copper [Fm-3m], free-standing wire, 0.75 nm across and running along [100],, 14 atoms/cell
functional: PBEsol on rescaled r2SCAN geometries
g(E_F), electronic density of states per atom at the Fermi level: 0.427 states/(eV atom)

the reaction CH3C(O)CC(CH2)O* → CH3C(O)CC(CH)O* + H* on Ir(211)
functional: non-spin-polarized r2SCAN+rVV10//rev-vdW-DF2 in VASP
remark: the same calculation in rev-vdW-DF2 missed its lab check; these minima needn't be the lowest
forward energy barrier measured from the nearest reactant-side minimum along the reaction path: 0.036 eV
reverse reaction barrier, E_b,rev, from the minimum reached by downhill relaxation from the TS to the product side: 0.631 eV

rock-salt TiN [Fm-3m], Sn on Ti's site next to a vacancy of Ti, in the lowest form on its migration path
functional: RPBE
remark: a rival form or path lies close; not checked against measurements
trace of the relaxation volume tensor: 4.1 Å3

amorphous SiO2 with 4.1 OH/nm², reaction O-H* + Ru(acac)3 → O-Ru(acac)2* + Hacac (Ru(acac)3 = tris(acetylacetonato)ruthenium) at a full inhibitor layer of acetic acid (bound by AcOH + OH* → C2H3O2* + H2O; 3.4 per nm²), less one molecule per cell,, simulation cell cross-section 1.45 nm²
functional: optB88-vdW//r2SCAN+rVV10
remark: not checked against measurements; one patch of a glass that a learned potential made; the slab has a lower form
ΔE_rxn (separated reactants → adsorbed products): -0.77 eV
reaction energy to the fully separated products, referenced to the separated reactants: -0.07 eV

amorphous Al2O3 film on amorphous InGaZn4O7, O atom (bonded to 1 Ga at 1.88 Å, 2 Zn at 1.99 to 2.13 Å and 1 Al at 2.04 Å; 2.9 Å from the defect's centre; 2.1 Å into the amorphous InGaZn4O7 from the interface) at N on O's site with added H (charge 0; 1.7 Å into the amorphous InGaZn4O7 from the interface) in a stack
functional: PBEsol ΔSCF on HSE06 geometries
remark: atoms' shifts narrowly missed their lab check; one small model of the interface; a lower structure may be missing
XPS binding-energy shift of O 1s from the same atom's defect-free value: -0.14 eV
initial-state term of ΔE_B(O 1s) relative to the same atom in the defect-free model: -0.11 eV
final-state term of ΔE_B(O 1s) relative to the same atom in the defect-free model: -0.03 eV

yttrium- and fluorine-doped tetragonal ZrO2 (space group P42/nmc) with Y on 3.12% of the cation sites and F on 1.56% of the anion sites, fully relaxed, single Zr31YO63F SQS
functional: r²SCAN
remark: not checked against measurements
shortest edge length of the pseudo-cubic unit cell: 5.103 Å
length of the middle pseudocubic axis: 5.103 Å
longest pseudocubic lattice parameter: 5.234 Å

the reaction CN* → C* + N* on Ni(111)
functional: rev-vdW-DF2
remark: this method missed its lab check
activation energy from the adsorbed reactant: 1.86 eV

amorphous In2O3 (a-In2O3), In atom (bonded to 5 O; to 6 O without the defect; 2.07 Å from the defect) at an O vacancy (charge 0; the missing O was bonded to 4 In; nearest metals In at 1.6 Å, In at 2.1 Å, In at 2.1 Å and In at 2.7 Å)
functional: HSE06 on r2SCAN geometries
remark: such values missed their lab check, which had only other elements; a learned potential made the glass; it may ionize in a larger cell
C_Q (e²qQ/h) of ¹¹⁵In: -148 MHz

gas-phase dissociative ionization e⁻ + Ni(CO)2(NMe3) → Ni(CO)(NMe3) + CO⁺ + 2 e⁻
functional: r2SCAN-D4//ωB97X-D3(BJ)
remark: not checked against measurements
thermodynamic threshold energy at 0 K: 15.46 eV

gaseous SeO2Cl⁺, singlet, rearranged, cation of: chlorodioxoselenium
functional: ωB97X-D3(BJ)
closest Se-O distance: 1.558 Å
distance between Se and Cl: 2.867 Å

amorphous Al2O3 with 7.2 OH/nm², MoO2Cl2 adsorbed on a full inhibitor layer of pyrrole (bound by pyrrole + OH* → C4H4N* + H2O; 2.7 per nm²), less one molecule per cell,, simulation cell cross-section 1.11 nm²
functional: optB88-vdW//r2SCAN+rVV10
remark: not checked against measurements; one patch of a glass that a learned potential made; the slab has a lower form
adsorption energy for molecular (undissociated) adsorption, negative if favorable: -1.23 eV

wurtzite zinc monoxide, interstitial Cu atom (Cu_i), in the q = +1 charge state
functional: r²SCAN
shortest Cu–O interatomic distance: 1.80 Å
k_stretch(Cu–O) for the nearest O: 17.4 eV/Å²
distance between Cu and its 2nd closest neighboring O atom: 1.84 Å
Cu–O stretching force constant for the 2nd nearest O atom: 13.9 eV/Å²
shortest Cu–Zn interatomic distance: 2.27 Å
k_stretch(Cu–Zn) for the nearest Zn: 7.2 eV/Å²

amorphous MoO3, OH coverage 4.1 nm⁻² (native MoOx model), reaction MoCl5 → MoCl4* + Cl* at a full inhibitor layer of aniline (bound by aniline + OH* → C6H6N* + H2O; 2.7 per nm²), less one molecule per cell,, 1.46 nm² supercell, gas pressure 10 Pa
functional: transition-state theory on HSE06-D3(BJ)//r2SCAN+rVV10
remark: not checked against measurements; a structure isn't fully relaxed; from a constrained structure, not a true saddle; one patch of a glass that a learned potential made; the product can fall back, so it assumes a further step that takes 1 s; with estimated vibrations
log10(r_net / s⁻¹) per site at 250 °C, competing reactions neglected: 1.6
log10(r_net / s⁻¹) per site at 400 °C, competing reactions neglected: 0.9
log10(r_net / s⁻¹) per site at 550 °C, competing reactions neglected: -1.6

amorphous indium-gallium oxide (1:5 In:Ga), Ga atom (bonded to 4 O at 1.85 to 1.89 Å) (the lower in coupling of 2 such), defect-free, melt-quenched sample 2
functional: r²SCAN
remark: such values missed their lab check; a learned potential made the glass
⁷¹Ga quadrupolar coupling constant C_Q: 11.8 MHz
η_Q: 0.83

nickel monoaluminide [Pm-3m], (5 5 -1) facet, vicinal of (110), no reconstruction, 2nd-lowest-energy step termination at mid-range μ in PBEsol, lowest CN = 7 (Ni), Al step excess of −0.5 atoms per period over bulk and terrace contributions
functional: r2SCAN+rVV10 on rescaled PBEsol geometries
remark: not checked against measurements
surface formation energy (chemical potentials midway between the pure elements' limits): 2.26 J m⁻²

dissociative electron ionisation of an isolated TaCl4(NSi2H6) molecule into TaCl4⁺, neutral NSi2H6 and 2 outgoing electrons
functional: PBE0-D3(BJ)//ωB97X-D3(BJ)
remark: not checked against measurements
thermodynamic threshold energy at 0 K: 10.97 eV

SiCl3I adsorbed on the Co/Si-terminated CoSi(100) surface
functional: rev-vdW-DF2
ΔZPVE on adsorption: 0.01 eV
net Bader charge of the adsorbate: 0.01 e
adsorption-induced work function change at a coverage of one adsorbate per 1.17 nm²: -0.50 eV
highest-frequency harmonic mode of the adsorbate: 577 1/cm

Ru(0001) with 1 ML of H in fcc sites, N atom (bonded to H, 2 C and Zr) of intact adsorbed Zr(NMe2)4, adsorbed at a surface density of 0.99 × 10¹⁴ per cm²
functional: r2SCAN ΔSCF on r2SCAN+rVV10 geometries
remark: its lab check passed, but had no case like this; partly dissociated, with a bond stretched by over 18%; a bond of the surface opens
N 1s core-level binding energy relative to E_F (calibrated against one experimental peak): 399.20 eV

polar orthorhombic Hf0.5Zr0.5O2 (space group 29) with cation-site Ba at 6.25% and compensating O vacancies on 3.12% of the O sublattice, fully relaxed, single Hf15Zr15Ba2O62 SQS
functional: r2SCAN+rVV10
unit-cell volume per cation site: 34.15 Å3
average anion off-centring along the polar direction, relative to the fluorite sites: 0.295 Å

monoclinic hafnium(IV) oxide [P21/c], diffusion of interstitial Sn, path: the lowest for long-range travel along one line, charge 0
functional: r²SCAN
remark: not checked against measurements
activation energy for migration: 2.14 eV
migration volume (positive if pressure raises the barrier): 8.1 Å3
slope of migration energy vs. tensile biaxial strain in the (001) plane: -165 meV/%
slope of the hopping barrier versus tensile strain for uniaxial loading along [100]: -50 meV/%

amorphous InGaZnO4 (a-InGaZnO4), In atom (neighbours O at 2.05, 2.11, 2.15, 2.15 and 2.26 Å; nearest metal Zn at 3.02 Å; 3.24 Å from the defect) at interstitial H (charge 0; as H on metal; nearest metals Zn at 1.7 Å, Zn at 1.8 Å, In at 2.4 Å, Zn at 2.5 Å and In at 3.2 Å)
functional: r²SCAN
remark: a learned potential made the glass; this method's Ga and In couplings were 30 to 70% too small in two measured radicals; the isotropic part lacks core polarization; this form is never the stable one in HSE06
A_iso(¹¹⁵In): -35.7 MHz
¹¹⁵In hyperfine coupling tensor principal component (smallest in magnitude): -34.4 MHz
¹¹⁵In A-tensor principal value (middle by absolute value): -35.2 MHz
largest-magnitude principal value of the ¹¹⁵In hyperfine tensor: -37.6 MHz

zinc-blende aluminum monophosphide, substitutional Ge on the Al site (Ge_Al), 1E20 defects/cc, defect charge +1, free-carrier scattering off
functional: PBEsol (partly with r2SCAN force constants) + T-matrix and Boltzmann transport
remark: the same calculation in r2SCAN missed its lab check on dopants that give free carriers; the defect's scattering is probably a little low
κ_ph at 300 K for a 20 nm phonon-boundary scattering length: 10.4 W/(m K)
κ_ph at 300 K for a 100 nm phonon-boundary scattering length: 21.4 W/(m K)
κ_ph at 300 K for a 1000 nm phonon-boundary scattering length: 37.4 W/(m K)

Zr4NiP [P4/mcc], r2SCAN structure
functional: LAK
⟨v_F⟩: 2.85 ×10⁵ m/s

gaseous Ag(MeCp)⁻, doublet, anion of: (methylcyclopentadienyl)silver
functional: ωB97X-D3(BJ)
distance from the Ag centre to the nearest ligand C atom: 2.423 Å
longest center-to-ligand Ag–C distance: 3.299 Å